{"compound": "NbS3-HP", "space_group": "P2_1/m", "method": "r2SCAN+rVV10", "average volume per atom [Å3/atom]": 18.9}
{"compound": "Ag16Cd7PtSi8Se24S8", "space_group": "Cm", "method": "HSEsol", "average volume per atom [Å3/atom]": 23.8}
{"compound": "GeI2", "space_group": "P6_3/m", "system": "H in an interstitial position (H_i)", "method": "r2SCAN+rVV10, against HSE06's band edges", "donor transition level below the conduction band minimum [eV]": 0.81, "acceptor level above the VBM [eV]": 0.39, "ionization energy of the deepest defect level, measured from the nearer band edge [eV]": 0.39}
{"compound": "GeBr2", "space_group": "Pnma", "method": "r²SCAN", "optical dielectric constant calculated with r2SCAN": 4.66}
{"compound": "Lu3YO6", "space_group": "Ia-3", "method": "an estimate of Ce³⁺'s light (r2SCAN+U ΔSCF and a learned potential's force constants, scaled to measurement)", "estimated Ce³⁺ 5d→4f emission energy [eV]": 2.03}
{"compound": "Pd2AuAl", "space_group": "P4/mmm", "system": "(103) surface", "method": "r²SCAN", "vacuum work function [eV]": 4.83}
{"compound": "Ni2PtAl2Si", "space_group": "P-3m1", "method": "r²SCAN", "total magnetic moment per atom [μ_B/atom]": 0.00}
{"compound": "Tl2Ho5In(AsO4)8", "space_group": "Pmm2", "method": "r2SCAN+rVV10", "bulk modulus [GPa]": 147}
{"compound": "Hf3SiB4", "space_group": "Pmmm", "method": "r²SCAN", "total magnetic moment per atom [μ_B/atom]": 0.00}
{"compound": "Ni2Cd3Ge", "space_group": "Fd-3m", "system": "elements: metals", "method": "r²SCAN", "minimum site-exchange energy of two unlike atoms [eV]": 1.39}
{"compound": "Ta4Tc", "space_group": "I4/m", "method": "r²SCAN", "bulk modulus [GPa]": 226}
{"compound": "Fe5Co2Pd5", "space_group": "P4/mmm", "method": "r²SCAN", "bulk modulus [GPa]": 184}
{"compound": "Sr2La2O5", "space_group": "R-3m", "method": "r2SCAN+rVV10", "ρ_calc [g/cm³]": 5.85, "energy above the lowest-energy combination of other phases [meV atom⁻¹]": 93, "cohesive energy per atom [eV atom⁻¹]": 6.29}
{"compound": "Sr5Ir4As4Cl2F4", "space_group": "I4/mmm", "method": "r2SCAN+rVV10", "ρ_calc [g/cm³]": 7.68, "cohesive energy per atom [eV atom⁻¹]": 5.30, "D(EF) [per eV per atom]": 0.221}
{"compound": "K2CaSnF6", "space_group": "Pc", "method": "r2SCAN+rVV10", "total magnetic moment per atom [μ_B/atom]": 0.00}
{"compound": "CaNi35Zn44", "space_group": "P-1", "method": "r²SCAN", "ρ_calc [g/cm³]": 8.55, "energy above the lowest-energy combination of other phases [meV atom⁻¹]": 37, "cohesive energy per atom [eV atom⁻¹]": 3.09, "D(EF) [per eV per atom]": 0.31}
{"compound": "V5Mn2Ru", "space_group": "P4/mmm", "system": "(312) surface", "method": "r²SCAN", "vacuum work function [eV]": 3.96}
{"compound": "ZnIn8Al6SiP16", "space_group": "P-4", "method": "HSE06", "calculated E_gap [eV]": 1.99}
{"compound": "Li3LaN2", "space_group": "Ia-3", "method": "HSE06", "calculated E_gap [eV]": 2.61}
{"compound": "SrCaO2", "space_group": "R-3m", "method": "HSE06", "calculated E_gap [eV]": 4.94}
{"compound": "WMoO6", "space_group": "Pmn21", "method": "BEEF-vdW", "calculated E_gap [eV]": 1.58}
{"compound": "PbS", "space_group": "P21/c", "method": "r2SCAN+rVV10", "total magnetic moment per atom [μ_B/atom]": 0.00}
{"compound": "Ba3Nb5O15", "space_group": "P4/mbm", "method": "r²SCAN", "bulk modulus [GPa]": 171}
{"compound": "CoIr2", "space_group": "R-3m", "method": "r²SCAN", "E_form [eV atom⁻¹]": 0.05}
{"compound": "Li2MgNi3O8", "space_group": "P6_3mc", "method": "r²SCAN", "E_form [eV atom⁻¹]": -1.54}
{"compound": "Al2GeO5", "space_group": "C2/c", "system": "F in an interstitial position (F_i)", "method": "the study of a defect (r2SCAN, against HSE06's band edges, with one trapped carrier's self-interaction removed)", "defect formation energy E_f (EF at midgap, most favorable chemical potentials) [eV]": 4.64, "formation energy of interstitial F at mid-gap, referenced to elemental F [eV]": 1.41}
{"compound": "CaAcCu4", "space_group": "Immm", "method": "r²SCAN", "calculated E_gap [eV]": 0.00}
{"compound": "Zr2Ir", "space_group": "I4/mcm", "system": "(321) surface", "method": "r²SCAN", "specific surface energy [J/m2]": 1.99}
{"compound": "TlAgMgCdSe4", "space_group": "I-4", "method": "HSE06", "calculated E_gap [eV]": 0.98}
{"compound": "CaSi2", "space_group": "I4_1/amd", "method": "r²SCAN", "ρ_calc [g/cm³]": 2.61, "energy above the lowest-energy combination of other phases [meV atom⁻¹]": 24, "cohesive energy per atom [eV atom⁻¹]": 4.21, "D(EF) [per eV per atom]": 0.25, "experiment": "density 2.58 g/cm³ (α-ThSi2 type, high-pressure high-temperature synthesised form, X-ray diffraction)"}
{"compound": "Y3O3SeF", "space_group": "R-3m", "system": "(0001) surface", "method": "r2SCAN+rVV10", "IE (semilocal DFT) [eV]": 4.71, "χ (semilocal DFT) [eV]": 2.10}
{"compound": "Bi2Al4O9", "space_group": "Pbam", "method": "HSE06", "calculated E_gap [eV]": 4.10}